DFT results

DFT-r2SCAN run on Fe3AlC (#166) finished: u_rms of Fe along c at 298 K = 0.070 Å, u_rms,⊥c(Fe, 298 K) = 0.070 Å, u_rms of Al along c at 298 K = 0.091 Å, u_rms,⊥c(Al, 298 K) = 0.075 Å, u_rms of C along c at 298 K = 0.061 Å, u_rms,⊥c(C, 298 K) = 0.062 Å
DFT-r2SCAN run on Cu4HfS4 (#121) finished: u_rms of Cu along c at 298 K = 0.127 Å, u_rms,⊥c(Cu, 298 K) = 0.129 Å, u_rms of Hf along c at 298 K = 0.078 Å, u_rms,⊥c(Hf, 298 K) = 0.069 Å, u_rms of S along c at 298 K = 0.097 Å, u_rms,⊥c(S, 298 K) = 0.094 Å
DFT-r2SCAN run on Cu2HfTeSeS (#12) finished: rms vibrational amplitude of Te in the a direction at 298 K = 0.089 Å, root-mean-square displacement of tellurium atoms along b at 298 K = 0.089 Å, u_rms of Te along c at 298 K = 0.087 Å, rms vibrational amplitude of Se in the a direction at 298 K = 0.100 Å, root-mean-square displacement of selenium atoms along b at 298 K = 0.104 Å, u_rms of Se along c at 298 K = 0.098 Å
DFT-r2SCAN run on Li2Sr6Cr2ON8 (#2) finished: rms vibrational amplitude of Cr in the a direction at 298 K = 0.066 Å, root-mean-square displacement of chromium atoms along b at 298 K = 0.063 Å, u_rms of Cr along c at 298 K = 0.070 Å, rms vibrational amplitude of O in the a direction at 298 K = 0.096 Å, root-mean-square displacement of oxygen atoms along b at 298 K = 0.096 Å, u_rms of O along c at 298 K = 0.139 Å
DFT-r2SCAN run on NaLa(CO3)2 (#26) finished: rms vibrational amplitude of C in the a direction at 298 K = 0.085 Å, root-mean-square displacement of carbon atoms along b at 298 K = 0.086 Å, u_rms of C along c at 298 K = 0.088 Å, rms vibrational amplitude of O in the a direction at 298 K = 0.100 Å, root-mean-square displacement of oxygen atoms along b at 298 K = 0.102 Å, u_rms of O along c at 298 K = 0.124 Å
r²SCAN+rVV10 run on TlAgTe (#62) finished: rms vibrational amplitude of Te in the a direction at 298 K = 0.146 Å, root-mean-square displacement of tellurium atoms along b at 298 K = 0.127 Å, u_rms of Te along c at 298 K = 0.146 Å
DFT-r2SCAN run on Na3IrO4 (#65) finished: rms vibrational amplitude of O in the a direction at 298 K = 0.081 Å, root-mean-square displacement of oxygen atoms along b at 298 K = 0.077 Å, u_rms of O along c at 298 K = 0.073 Å
r²SCAN+rVV10 run on NH4(HF)4F (#88) finished: u_rms of N along c at 298 K = 0.184 Å, u_rms,⊥c(N, 298 K) = 0.179 Å, u_rms of H along c at 298 K = 0.232 Å, u_rms,⊥c(H, 298 K) = 0.225 Å, u_rms of F along c at 298 K = 0.208 Å, u_rms,⊥c(F, 298 K) = 0.207 Å
DFT-r2SCAN run on Ba3ScRhO6 (R-3c) finished: u_rms of O along c at 298 K = 0.079 Å, u_rms,⊥c(O, 298 K) = 0.085 Å
DFT-r2SCAN run on D0a NbNi3 finished: rms vibrational amplitude of Nb in the a direction at 298 K = 0.062 Å, root-mean-square displacement of niobium atoms along b at 298 K = 0.060 Å, u_rms of Nb along c at 298 K = 0.061 Å, rms vibrational amplitude of Ni in the a direction at 298 K = 0.069 Å, root-mean-square displacement of nickel atoms along b at 298 K = 0.067 Å, u_rms of Ni along c at 298 K = 0.068 Å
DFT-r2SCAN run on CaSnRuO6 (#163) finished: u_rms of Ca along c at 298 K = 0.083 Å, u_rms,⊥c(Ca, 298 K) = 0.093 Å, u_rms of Sn along c at 298 K = 0.097 Å, u_rms,⊥c(Sn, 298 K) = 0.071 Å, u_rms of Ru along c at 298 K = 0.088 Å, u_rms,⊥c(Ru, 298 K) = 0.067 Å
r²SCAN+U+rVV10 run on manganese hydrazinium sulfate (Mn(N2H5)2(SO4)2) (#2) finished: rms vibrational amplitude of O in the a direction at 298 K = 0.129 Å, root-mean-square displacement of oxygen atoms along b at 298 K = 0.128 Å, u_rms of O along c at 298 K = 0.140 Å
DFT-r2SCAN run on Y2ZrO5 (#62) finished: rms vibrational amplitude of Y in the a direction at 298 K = 0.061 Å, root-mean-square displacement of yttrium atoms along b at 298 K = 0.060 Å, u_rms of Y along c at 298 K = 0.062 Å, rms vibrational amplitude of Zr in the a direction at 298 K = 0.055 Å, root-mean-square displacement of zirconium atoms along b at 298 K = 0.049 Å, u_rms of Zr along c at 298 K = 0.056 Å
r²SCAN+rVV10 run on Cu3NbTe2Se2 (#35) finished: rms vibrational amplitude of Te in the a direction at 298 K = 0.091 Å, root-mean-square displacement of tellurium atoms along b at 298 K = 0.107 Å, u_rms of Te along c at 298 K = 0.102 Å, rms vibrational amplitude of Se in the a direction at 298 K = 0.105 Å, root-mean-square displacement of selenium atoms along b at 298 K = 0.096 Å, u_rms of Se along c at 298 K = 0.100 Å
DFT-r2SCAN run on KGeON (#29) finished: rms vibrational amplitude of K in the a direction at 298 K = 0.134 Å, root-mean-square displacement of potassium atoms along b at 298 K = 0.108 Å, u_rms of K along c at 298 K = 0.101 Å, rms vibrational amplitude of Ge in the a direction at 298 K = 0.065 Å, root-mean-square displacement of germanium atoms along b at 298 K = 0.072 Å, u_rms of Ge along c at 298 K = 0.060 Å
DFT-r2SCAN run on Sr2HfSnO6 (#14) finished: rms vibrational amplitude of Sr in the a direction at 298 K = 0.081 Å, root-mean-square displacement of strontium atoms along b at 298 K = 0.087 Å, u_rms of Sr along c at 298 K = 0.082 Å, rms vibrational amplitude of Hf in the a direction at 298 K = 0.054 Å, root-mean-square displacement of hafnium atoms along b at 298 K = 0.054 Å, u_rms of Hf along c at 298 K = 0.054 Å
DFT-r2SCAN run on Ca2InVO6 (#14) finished: rms vibrational amplitude of V in the a direction at 298 K = 0.068 Å, root-mean-square displacement of vanadium atoms along b at 298 K = 0.069 Å, u_rms of V along c at 298 K = 0.066 Å, rms vibrational amplitude of O in the a direction at 298 K = 0.084 Å, root-mean-square displacement of oxygen atoms along b at 298 K = 0.083 Å, u_rms of O along c at 298 K = 0.085 Å
DFT-r2SCAN run on defect chalcopyrite HgGa2S4 (I-4) finished: u_rms of Hg along c at 298 K = 0.156 Å, u_rms,⊥c(Hg, 298 K) = 0.133 Å, u_rms of Ga along c at 298 K = 0.102 Å, u_rms,⊥c(Ga, 298 K) = 0.106 Å, u_rms of S along c at 298 K = 0.109 Å, u_rms,⊥c(S, 298 K) = 0.107 Å
DFT-r2SCAN run on Na6CoS4 (#186) finished: u_rms of Na along c at 298 K = 0.150 Å, u_rms,⊥c(Na, 298 K) = 0.142 Å, u_rms of Co along c at 298 K = 0.110 Å, u_rms,⊥c(Co, 298 K) = 0.104 Å, u_rms of S along c at 298 K = 0.120 Å, u_rms,⊥c(S, 298 K) = 0.116 Å
DFT-r2SCAN run on GaHf3N2 (#194) finished: u_rms of Ga along c at 298 K = 0.058 Å, u_rms,⊥c(Ga, 298 K) = 0.104 Å, u_rms of Hf along c at 298 K = 0.056 Å, u_rms,⊥c(Hf, 298 K) = 0.053 Å, u_rms of N along c at 298 K = 0.063 Å, u_rms,⊥c(N, 298 K) = 0.061 Å
DFT-r2SCAN run on K4PbO4 (#2) finished: rms vibrational amplitude of K in the a direction at 298 K = 0.137 Å, root-mean-square displacement of potassium atoms along b at 298 K = 0.143 Å, u_rms of K along c at 298 K = 0.146 Å, rms vibrational amplitude of Pb in the a direction at 298 K = 0.099 Å, root-mean-square displacement of lead atoms along b at 298 K = 0.103 Å, u_rms of Pb along c at 298 K = 0.109 Å
r²SCAN+U run on CaCrO(AsO4) (#15) finished: rms vibrational amplitude of Ca in the a direction at 298 K = 0.096 Å, root-mean-square displacement of calcium atoms along b at 298 K = 0.072 Å, u_rms of Ca along c at 298 K = 0.126 Å, rms vibrational amplitude of Cr in the a direction at 298 K = 0.064 Å, root-mean-square displacement of chromium atoms along b at 298 K = 0.063 Å, u_rms of Cr along c at 298 K = 0.059 Å
DFT-r2SCAN run on TiV2C2 (#71) finished: rms vibrational amplitude of C in the a direction at 298 K = 0.056 Å, root-mean-square displacement of carbon atoms along b at 298 K = 0.057 Å, u_rms of C along c at 298 K = 0.060 Å
r²SCAN+rVV10 run on NaSrP (#189) finished: u_rms of Na along c at 298 K = 0.114 Å, u_rms,⊥c(Na, 298 K) = 0.119 Å, u_rms of Sr along c at 298 K = 0.102 Å, u_rms,⊥c(Sr, 298 K) = 0.101 Å, u_rms of P along c at 298 K = 0.091 Å, u_rms,⊥c(P, 298 K) = 0.098 Å